First-principles data

| Formula | Space group | Functional | Calculated largest gap near EF [eV] | Calculated occupied-unoccupied gap [eV] |
|---|---|---|---|---|
| La2Zr2O5Te2 | I4/mmm | DD-RSH-CAM+SOC | 1.989 | 1.989 |